First-principles data

Within r2SCAN+rVV10, CaMn2N2 in P-3m1 is found to have a net magnetization of 0.00 μB per atom.
C₃H₆PN in P2₁/m, monoclinic was studied in r2SCAN+D4, where its net magnetization equals 0.00 μB per atom.
Within r2SCAN+rVV10, Cl₅O₂TaW in Immm, orthorhombic is found to have a net magnetization of 0.00 μB per atom.
Within DFT (r2SCAN), Ca₄EuO₅ in I4/mmm, tetragonal (remark: the magnetic order is undecided) is found to have a net magnetization of 0.70 μB per atom.
Within DFT (r2SCAN), Al₃NiPd₂Y₃ in P-62m, hexagonal is found to have a net magnetization of 0.00 μB per atom.
Within DFT (r2SCAN), B2 MgTl is found to have a net magnetization of 0.00 μB per atom.
Within DFT (r2SCAN), As₂Mo₃ in P4/m, tetragonal is found to have a net magnetization of 0.00 μB per atom.
double perovskite Cl₆Cs₂InNa was studied in HSEsol, where its net magnetization equals 0.00 μB per atom.